DFT results

r²SCAN+U gives BiNi2O6Y in R3 an effective mass of conduction electrons within the a–b plane of 0.51 m_0 and an electron m* (∥ c) of 0.63 m_0.
r²SCAN+rVV10 gives MoSe6Ta2 in C2/m a tantalum electric field gradient (Vzz) of -16.8 ×10²¹ V/m², a Ta quadrupolar asymmetry parameter ηQ of 0.01, a magnitude of CQ(Ta) of 1291 MHz, a maximum tantalum nuclear quadrupole resonance (NQR) frequency of 277 MHz, a molybdenum electric field gradient (Vzz) of -10.5 ×10²¹ V/m² and a Mo quadrupolar asymmetry parameter ηQ of 0.49.
r2SCAN predicts that B2Fe5Ti2V in P4/mbm has a B 2p PDOS per atom integrated over occupied states of 2.7 and a B 2p-band center vs. EF (occupied states) of -4.08 eV.
r2SCAN gives TmAl in Pbcm a N_5d(EF) of Tm in states/(eV·Tm atom) of 0.89 and a N_3p(EF) of Al in states/(eV·Al atom) of 0.26.
r²SCAN+rVV10 predicts that CdPb2S3 in Imm2 has a density-of-states mass md* for holes of 1.6 m_0, a 300 K effective density of valence-band states NV of 5e+19 cm⁻³ and a valence-band separation Ev1 − Ev2 of 0.17 eV.
r2SCAN gives Al2Ba3In4 in C2/m a cell volume per atom of 34.6 Å³ per atom.
r2SCAN gives F8Ra2Ru in C2/m an electron effective mass mn* (density of states) of 36 m_0, a conduction-band effective DOS at 300 K of 5.5e+21 cm⁻³, a spacing of the two lowest conduction bands in the spin channel of the CBM of 0.01 eV, a density-of-states mass md* for holes of 22 m_0, a 300 K effective density of valence-band states NV of 2.6e+21 cm⁻³ and an energy separation to the next valence band of the same spin of 0.72 eV.
r2SCAN predicts that Ni2CrSe4 in Imma has a chromium electric field gradient (Vzz) of 0.92 ×10²¹ V/m², a Cr quadrupolar asymmetry parameter ηQ of 0.75, a magnitude of CQ(Cr) of 3.33 MHz and a maximum chromium nuclear quadrupole resonance (NQR) frequency of 1.82 MHz.
r2SCAN gives AlGd3NiS7 in P63 a CBM effective mass of 7.20 m_0.
r2SCAN predicts that TaAs in P-6m2 has an E_form of -0.64 eV atom⁻¹.
r2SCAN predicts that Mg3Rh4Sc in R-3m has an optical absorption per unit volume of a small spherical particle in water between 400 and 700 nm of 22 μm²/μm³ and an optical absorption per unit volume of a small spherical particle in water between 700 and 1350 nm of 6.7 μm²/μm³.
r2SCAN predicts that Nb2Cr3B4 in P21/c has a Nb 4d PDOS per atom integrated over occupied states of 4.1, a Nb 4d-band center vs. EF (occupied states) of -3.61 eV, a Cr 3d PDOS per atom integrated over occupied states of 5.1, a Cr 3d-band center vs. EF (occupied states) of -2.74 eV, a B 2p PDOS per atom integrated over occupied states of 2.5 and a B 2p-band center vs. EF (occupied states) of -4.25 eV.
r²SCAN + SOC predicts that GaMoO6Rh in P42nm has a valence-band spin splitting of 67 meV, a SOC-induced conduction-band spin splitting of 5 meV and a conduction-band spin-splitting coefficient α of 0.11 eV Å.
r2SCAN gives Ba2CaCu2ZnO6 in P4/mmm an electron effective mass mn* (density of states) of 2.3 m_0, a conduction-band effective DOS at 300 K of 8.9e+19 cm⁻³, a spacing of the two lowest conduction bands in the spin channel of the CBM of 0.00 eV, a hole effective mass of 0.48 m_0, a density-of-states mass md* for holes of 2.8 m_0 and a 300 K effective density of valence-band states NV of 1.2e+20 cm⁻³.
r2SCAN predicts that Al2CoGaIr2Ti3 in Amm2 (remark: metallic, and in good metals electrons carry most of the heat) has a bulk-to-shear modulus ratio of 2.12, a longitudinal sound velocity vL of 5.80 km/s, a sound velocity vT (shear mode) of 3.12 km/s, a Debye velocity of 3.49 km/s, a T_Debye of 425 K and a theoretical minimum κL of 1.1 W/(m K).
r2SCAN gives barium diselenite (BaSe2O5) in P21/c a ∂Eg/∂p of -33.1 meV/GPa, a calculated volumetric deformation potential of the energy gap of 1.26 eV, a calculated hydrostatic deformation potential of the lowest direct gap (dE/d ln V) of 1.29 eV and a K of 38.0 GPa.